corundum (Al2O3), Ga on the Al site complexed with C on the O site, charge +3, spin 1/2, about C1 symmetry, nucleus: Al with 5 O at 1.76 to 2.08 Å and 1 C at 2.16 Å, 2.16 Å from the atom with the most spin; PBEsol on HSE06 geometries (remark: the isotropic part lacks core polarization); ²⁷Al isotropic hyperfine coupling constant: 35.2 MHz; b(²⁷Al) = (A_∥ − A_iso)/2: 4.74 MHz
aluminum nitride AlN, Zr on the Al site complexed with Hf on the Al site, charge 0, spin 1, about Cs symmetry, nucleus: Al with 4 N at 1.82 to 1.90 Å, 3.22 Å from the atom with the most spin, mean of 2 alike; r2SCAN on HSE06 geometries (remark: the ground state is unsure; the isotropic part lacks core polarization); ²⁷Al isotropic hyperfine coupling constant: 15.9 MHz; b(²⁷Al) = (A_∥ − A_iso)/2: 1.04 MHz